- tetragonal CoNiSi$_4$ in P4/mmm, no. 123, +2% uniaxial deformation along [001]: DFT-PBE volume 13.1 Å³/atom
- trigonal AuBNBr in P3m1, no. 156: rev-vdW-DF2 density 7.674 g/cm³, mean distance to the nearest neighbour 1.814 Å, lattice constant a 3.436 Å, lattice constant c 6.386 Å, mean distance from the Br site to its 3 nearest neighbours 2.361 Å
- rhombohedral lithium hexafluoroarsenate(V) (LiAsF$_6$) in R-3, no. 148: mBJ calculated band gap 8.01 eV
- tetragonal lanthanum aluminum germanide (LaAlGe) in I4$_1$md, no. 109: revTPSS (remark: doubtful) density of states within about 0.2 eV of the Fermi level 0.172 states/eV per atom